According to PBEsol, NaAgF2 in P2_1/m, monoclinic has a mean nearest-neighbour (NN) distance of silver for a coordination number of 8 of 2.568 Å.
According to r2SCAN, BaCa3ZnAg in Imm2, orthorhombic has a mean nearest-neighbour (NN) distance of silver for a coordination number of 8 of 3.263 Å.